Computed values

Crystal  System  Method  Remark  Sr 3d5/2 binding energy (referenced to the vacuum level of the adsorbate-free surface, calibrated to one measured line) [eV]
low-cristobalite SiO2 (101) facet terminated by single silanols at 4.9/nm²  Sr atom (bonded to 10 C, and to 3 O of the surface) of intact adsorbed SrCp2, surface coverage 0.61 nm⁻²  PBEsol ΔSCF on r2SCAN+rVV10 geometries  its lab check passed, but had no case like this; its calibration, in a metal, may not carry over  138.32